Crystal  Symmetry  System  Functional  Longest center-to-vertex distance in the Al coordination polyhedron [Å]  Perpendicular strain ε_⊥ along the (001) normal [%]
AlBN2  Cm  -1% (001) biaxial strain  rev-vdW-DF2  1.899  0.295
InAlPAs  Pmm2  -1.5% (001) biaxial strain  PBEsol  2.447  1.618
HAlO2  Pmn21  +1.5% (001) biaxial strain  PBEsol  2.006  -0.592